r²SCAN run on AgIn4 (I4/mmm), (110) surface, 4.6 Å film (remark: doubtful) finished: average DOS within approximately ±0.2 eV of the Fermi level = 0.478 states/eV per atom
LDA run on CaYSe2F (P4/nmm), neutral Y-on-Ca antisite, 30-atom cell, from the pure elements (remark: doubtful: it includes the strain energy of another functional's geometry) finished: formation enthalpy = -1.15 eV
HSE06 run on Mg2Cd2TeSe3 (C2) finished: cell volume per atom = 29.2 Å^3/atom
r²SCAN run on Ti8Si4CdSb11 (Imm2) finished: average DOS within approximately ±0.4 eV of the Fermi level = 0.434 states/eV per atom
r²SCAN run on La2Fe2P2N (C2/m) finished: cell length a = 10.88 Å, b lattice parameter = 3.784 Å, lattice parameter c = 6.846 Å, calculated density = 6.657 g/cm3, avg. NN distance r_NN = 2.166 Å, ∠(a, c) of the conventional cell = 124.5 degrees
HSE06 run on lanthanum nitride (LaN2) (I4/mmm), neutral La self-interstitial, 24-atom simulation cell, La-rich chemical potentials (remark: doubtful: it includes the strain energy of another functional's geometry) finished: formation enthalpy = 4.44 eV
HSE06 run on yttrium gallium antimonide (YGa2Sb) (P4/mmm), neutral interstitial H, 32 atoms/cell finished: average DOS within approximately ±0.4 eV of the Fermi level = 0.303 states/eV per atom
r²SCAN run on Sr-Au-In compound Sr3Au2In7 (C2/m), Ga replacing In (7-fold site), sublattice concentration 1/21 finished: cell length a = 10.75 Å, b lattice parameter = 6.232 Å, lattice parameter c = 10.14 Å, doped-site bond distance d_avg, averaged over the 7 nearest neighbours = 2.958 Å, volume change per atom = -0.877 %